Computed values

compound & symmetry & system & functional & result \\
\hline
Ir₃Si & I4/mcm, tetragonal & (101) slab, film 10.9 angstroms in thickness & vdW-DF2 & near-Fermi-level density of states (DOS, window half-width ≈ 0.2 eV) 0.790 states/eV per atom \\
BiAgFr₂Cl₆ & Fm3̄m, cubic & Zn substituting for Bi (ZnBi), 1 of 4 replaced & DFT-HSE06 & calculated widest band gap in the vicinity of the Fermi level 2.671 eV; calculated highest occupied to lowest unoccupied eigenvalue gap 0.000 eV \\
Ni₆Ti₅Mg & C2/m, monoclinic & neutral Mg on the Ti site (MgTi) (site 3 of 3), 24-atom supercell & WC & near-Fermi-level density of states (DOS, window half-width ≈ 0.4 eV) 0.889 states/eV per atom \\
Co₂Fe₅Mn & Cmm2, orthorhombic & - & MEAM (force field) & average volume per atom 11.6 A^3/atom \\
MoZrN₂ & P6̄m2, hexagonal & neutral interstitial Mo (Moᵢ), 32 atoms per supercell, pure elements as reference & DFT-PBEsol & E_f 4.04 eV \\
ordered Cd₀.₈Hg₀.₂S₀.₆Se₀.₄ & R3m, rhombohedral & (010) slab, film 8.4 angstroms in thickness & DFT-HSE06 & ionization potential (IP) 6.39 eV \\
TaWSi4 & C2/m & Sb substituting for Si (next to 5 Si, 4 Ta and 1 W), 1 in 24 & DFT-HSE06 & substitutional energy 1.61 eV \\
ordered Hf₀.₅Zr₀.₅TiGe & Fmm2, orthorhombic & - & DFT-r2SCAN & calculated energy gap 0.00 eV \\